According to r2SCAN on HSE06 geometries, an O interstitial in 4H-SiC (4H polytype, charge +1, spin 1/2, about Cs symmetry, nucleus: C with 4 Si at 1.85 to 1.90 Å, 2.78 Å from the atom with the most spin, mean of 2 alike) has a ∫(ρ↑ − ρ↓) dV over the atom's Voronoi cell of 0.032 electrons.
According to r2SCAN+rVV10, bare Cu(110) following fluorine adsorption, 5.6 × 10¹⁴ cm⁻² F added (in-plane supercell area: 0.72 nm2) has a pre-modification mean Bader charge of surface Cu that becomes bonded to 1 added F of 0.00 e, a mean QTAIM (Bader) atomic charge of surface Cu in the modified surface, 1 added F attached of 0.31 e, an initial mean bond distance to back-bonded Cu neighbors, intact bonds, for surface Cu that takes up 1 added F of 2.474 Å and a final mean length of surviving Cu–Cu back bonds at surface Cu coordinated by 1 added F of 2.509 Å.
At the B3LYP-D4/C-PCM with no outer waters level, aqueous [In(OH)3(H2O)3] (octahedral, singlet) shows an internuclear distance between the most positively charged H and the O bonded to it of 0.972 Å, a zero-point vibrational energy (ZPVE) of 285.1 kJ/mol and a number of atoms directly bonded to the indium atom of 6.
According to r2SCAN+SOC + Boltzmann transport with a constant mean free path, C36 NbZn$_2$ (relaxed using the r2SCAN functional) (remark: the same calculation in r2SCAN missed its lab check; the mean Hall coefficient's sign depends on the scattering that is assumed) has an ordinary Hall coefficient R$_0$ at 295 K in a weak field parallel to a (negative for electron-like carriers) of 5.78 ×10⁻¹⁰ m³/C, a low-field ordinary R$_H$ (295 K, H ∥ c) of -1.58 ×10⁻¹⁰ m³/C and a direction-averaged ordinary low-field Hall coefficient R$_H$ at 295 K (negative for electrons) of 3.33 ×10⁻¹⁰ m³/C.
According to scalar-relativistic PBE0, a pair of neutral Mg and Ga atoms in vacuum (lowest electronic state found, relative to the separated-atom limit) (remark: not checked against measurements) has a pair potential V(r) at r = 1.8 Å of 3.731 eV, a pair potential V(r) at r = 2 Å of 1.670 eV, a pair potential V(r) at r = 2.2 Å of 0.481 eV, a pair potential V(r) at r = 2.4 Å of -0.116 eV and a pair potential V(r) at r = 2.6 Å of -0.377 eV.
According to r2SCAN+rVV10, a surface Ru atom (bonded to 9 Ru, and to N and Ti of the adsorbate; 0.1 Å above the adsorbate-free surface's top heavy atom; one of 2 alike) beside the adsorbed product of the step Ti(NMe2)4 → Ti(NMe2)3* + NMe2* on clean Ru(0001) (at a coverage of 0.99/nm²) (remark: the product may have lower forms) has a shortest Ru–Ru bond of 2.64 Å, a longest Ru–Ru bond length of 2.86 Å, a Ru–N(ads) bond length of 2.18 Å and a Ru–Ti(ads) bond length of 2.72 Å.
At the a mean-field microkinetic model on RPBE//rev-vdW-DF2 (worse than guessing on published processes) level, thermal ALD of TiSi on Si-terminated TiSi(210) (axes b < c < a) from TiBr4, then SiCl4, then H2 (doses: 10 Pa for 2 s then 100 Pa for 10 s then 100 Pa for 10 s, with 5 s purges) (remark: this model missed its lab check; no growth of TiSi; that may be false, as this functional puts deposition too far uphill) shows a net GPC (Si, 100 °C) of 0.00 atoms/nm², a net GPC (Ti, 100 °C) of 0.00 atoms/nm², a net GPC (Si, 200 °C) of 0.00 atoms/nm² and a net GPC (Ti, 200 °C) of 0.00 atoms/nm².
According to rev-vdW-DF2, Si-terminated TaSi$_2$(10$\bar{1}$2) with one Ta atom 1.2 Å below the surface replaced by Hf (remark: this method missed its lab check on pure metals) has an E$_{sub}$ (Hf replacing Ta, solid Hf and Ta as references) of -0.39 eV and a segregation energy relative to the equivalent site 4.2 Å below the surface (negative if this site is favored) of -0.36 eV.
According to r²SCAN, fluorine substituting for oxygen in amorphous indium gallium zinc oxide (In:Ga:Zn = 10:1:1) (remark: a learned potential made the glass; not checked against measurements; the sites that gave a value needn't be typical) has a standard deviation over sites of the reaction energy for filling the O vacancy from ½F$_2$ (charge 0 when empty, +1 when filled, Fermi level at the CBM) of 0.41 eV.
At the HSE06 level, an O vacancy holding one H (charge 0; as H on metal; the missing O was bonded to 5 Zn; nearest metals Zn at 2.0 Å, Zn at 2.2 Å, Zn at 2.2 Å, Zn at 2.4 Å and Zn at 2.4 Å) in Ga-Zn-O in the amorphous phase (Ga:Zn at. ratio 1:5) (remark: not checked against measurements; a learned potential made the glass; it may ionize in a larger cell) shows an energy relative to the average of the states with one more and one fewer electron (positive means this form is never stable) of 0.10 eV.
According to r2SCAN+rVV10, rutile TiO2 with 1 Al for Ti and 1 F for O in 8 formula units (lowest arrangement found, (001) film at +2% biaxial strain, space group Cm) (remark: not checked against measurements) has a normalised weight w_O at the valence band edge of 0.94, a normalised weight w_Ti at the valence band edge of 0.05, a Ti contribution to the conduction band minimum of 0.93 and an O contribution to the conduction band minimum of 0.07.
According to LAK + Landauer transport, the θ-CuAl$_2$ (101)[010] symmetric tilt grain boundary with Sn replacing Cu (solute coverage of 1.08 nm⁻²) (remark: the same calculation in r2SCAN missed its lab check on pure metals' clean boundaries; a lower structure of the clean boundary exists; may not be converged) has a solute contribution to the specific grain boundary resistance of 0.128 fΩ m², a specific resistance (resistance × area) of 0.805 fΩ m², an average electron reflection coefficient of 43.5 % and a Landauer conductance per unit cross-sectional area of 0.5406 ×10¹⁵ S/m².
At the a collision-limit estimate on ωB97M-V//PBE0-D3(BJ) level, the gas-phase reaction Cu(NH2) → Cu + NH2 (remark: not checked against measurements) shows an upper-bound log10 k(p→∞) at 200 °C, with k in s⁻¹ of -12.5, an upper-bound log10 k(p→∞) at 300 °C, with k in s⁻¹ of -7.6 and an upper-bound log10 k(p→∞) at 400 °C, with k in s⁻¹ of -4.1.
According to HSE06 + Boltzmann transport with a constant mean free path, Ca$_3$Ni$_4$Ga$_4$ intermetallic (space group I$\bar{4}$3m) (relaxed using the r2SCAN functional) (remark: the same calculation in r2SCAN missed its lab check) has a low-field ordinary Hall constant at 295 K (positive if hole-like) of -3.48 ×10⁻¹⁰ m³/C.
According to HSE06 on r2SCAN geometries, an O atom (bonded to 2 In and 2 Zn; 2.09 Å from the defect) at an O vacancy holding one H (charge -1; as H on metal; the missing O was bonded to 2 In and 2 Zn; nearest metals Zn at 1.8 Å, In at 2.0 Å, Zn at 2.3 Å, In at 2.7 Å and In at 3.7 Å) in a-InGaZnO (In:Ga:Zn = 5:1:6) (remark: such values missed their lab check; a learned potential made the glass; it may ionize in a larger cell; metals trap two of the electrons, and in HSE06 such forms are almost never as stable as charge +1) has a ¹⁷O NMR quadrupolar coupling parameter C_Q of 2.79 MHz.
According to HSE06 ΔSCF on r2SCAN geometries, a Ga atom (neighbours O at 1.84, 1.92, 1.96 and 1.99 Å; H at 1.80 Å; nearest metal Zn at 2.87 Å; 1.8 Å from the defect) at an O vacancy holding one H (charge +1; as H on metal; the missing O was bonded to 2 In and 1 Ga; nearest metals Ga at 1.8 Å, In at 2.1 Å, In at 2.2 Å, Ga at 3.1 Å and Ga at 3.2 Å) in amorphous In-Ga-Zn oxide (In:Ga:Zn = 1:3:2) (remark: not checked against measurements; a learned potential made the glass; without the cell's charged background, about 0.2 eV higher per unit of positive charge) has an E$_B$(Ga 2p) − ⟨E$_B$(Ga 2p, defect-free film)⟩ of 0.81 eV.
According to HSE06 on r2SCAN geometries, an O atom (neighbours Ga at 1.82 Å (which has 4 O), Ga at 1.85 Å (4 O), In at 2.07 Å (5 O); 2.33 Å from the defect) at an O vacancy (charge +2; the missing O was bonded to 2 In, 1 Ga and 1 Zn; nearest metals Ga at 2.0 Å, In at 2.1 Å, In at 2.5 Å, Zn at 2.6 Å and Zn at 3.2 Å) in a-InGaZnO (In:Ga:Zn = 4:2:3) (remark: such values missed their lab check; a learned potential made the glass) has a ¹⁷O NMR quadrupolar coupling parameter C_Q of 4.86 MHz and an EFG asymmetry parameter η of 0.58.
According to ωB97M(2)//PBE0-D3(BJ), the gas-phase reaction SnH3(OH) → SnH3 + OH (remark: not checked against measurements) has a bond dissociation energy at 298 K (as an enthalpy) of 383.0 kJ/mol.
According to rev-vdW-DF2, tetragonal MoSi$_2$(112) slab, Si-terminated, with adsorbed atomic Cl (remark: this method missed its lab check) has a chemisorption or physisorption energy (negative if bound) of -3.78 eV and a formation energy referenced to gas-phase HCl and H$_2$ of -1.50 eV.
At the PBEsol on HSE06 geometries level, As on Al's site in alpha-Al2O3 (space group R-3c) (charge +1, spin 1/2, about C3 symmetry, nucleus: Al with 6 O at 1.85 to 1.97 Å, 3.54 Å from the atom with the most spin, mean of 3 alike) (remark: this charge is never the stable one) shows a ∫(ρ↑ − ρ↓) dV over the atom's Voronoi cell of 0.002 electrons.
At the ωB97X-D3(BJ) level, gaseous Al(NMe2)2⁺ (singlet, cation of: bis(dimethylamido)aluminium) shows a center–ligand internuclear distance R(Al–N) of 1.717 Å and an angle subtended at Al by two N atoms of 180 degrees.
At the ωB97X-D3(BJ) level, gaseous TiCl3(SMe) (name: trichloro(methanethiolato)titanium) shows a θ$_{max}$(Cl–Ti–S) of 109 degrees.
According to scalar-relativistic MP2, a pair of neutral Ge and Ba atoms in vacuum (lowest electronic state found, relative to the separated-atom limit) (remark: not checked against measurements) has a pair potential V(r) at r = 2.6 Å of -0.889 eV.
According to transition-state theory on r2SCAN-D4//PBE0-D3(BJ), the gas-phase reaction SeH(SMe) → Se + MeSH (remark: not checked against measurements; the saddle lies below the separated products; the products need a change of spin) has a log10[k∞(200 °C)/s⁻¹] of -5.7, a log10[k∞(300 °C)/s⁻¹] of -2.0 and a log10[k∞(400 °C)/s⁻¹] of 0.6.